Simulation summary

1. V7Mo2 (C2/m): DFT (PBEsol) bulk modulus 213 GPa
2. AgCuIn4 (P4/mmm): SevenNet-l3i5 (machine-learned potential) bulk modulus 49 GPa
3. Ti5Mn4Co (P4/mmm): SevenNet-l3i5 (machine-learned potential) bulk modulus 224 GPa
4. Pt3In8Ga (Pm-3m): MACE-MPA-0 (machine-learned potential) bulk modulus 67 GPa